First-principles data

Crystal	Case	Theory	Remark	log10 of the surface reaction rate constant relative to the adsorbed state, k in s⁻¹, T = 250 °C
amorphous SiO<sub>2</sub> with 4.1 OH per nm², carrying the product of O-H* + MoO<sub>2</sub>Br<sub>2</sub> → O-MoO<sub>2</sub>Br* + HBr	reaction MoO2Br* + H2 → MoHOBr(OH)*, 1.45 nm² periodic slab, gas held at 10 Pa	transition-state theory on optB88-vdW//r2SCAN+rVV10	not checked against measurements; a lower path may exist; one patch of a glass that a learned potential made; the slab has a lower form; with estimated vibrations	-4.6